According to r2SCAN+rVV10, PtTl₂Cl₅Br (I4mm, No. 107) (remark: doubtful) has an orientationally averaged effective hole mass (harmonic average) of 1.302 m₀.
At the rVV10 level, a sheet of LiZnCl3 (Cmc21) (1 layer) (remark: doubtful) shows an orientationally averaged effective hole mass (harmonic average) of 1.150 m₀.